compound & space group & system & theory & remark & E − E_rocksalt [meV per atom] \\
\hline
B2 rubidium fluoride & - & - & DFT (LDA) & - & 46.50 \\
WC-type niobium(III) nitride & - & - & DFT-r2SCAN & doubtful: it includes the strain energy of another functional's geometry & -261.1 \\
WC-type VN & P-6m2 & - & TPSS & - & -206.4 \\
B1 silver monochloride & - & P21/m symmetry prior to optimization & DFT (LDA) & - & 0.01 \\
B4 magnesium monoxide & - & - & DFT-PBE & doubtful: it includes the strain energy of another functional's geometry & 70.31 \\
LiCl & F-43m & - & DFT-PBE & - & -19.97 \\
PbSe & P63/mmc & - & SCAN & doubtful: it includes the strain energy of another functional's geometry & 117.3 \\
germanium(II) sulfide & No. 216 & - & DFT (LDA) & - & 399.0 \\
germanium(II) telluride & No. 216 & - & DFT-r2SCAN & - & 277.5 \\
wurtzite aluminium nitride & No. 186 & - & MEAM (force field) & - & -66.22 \\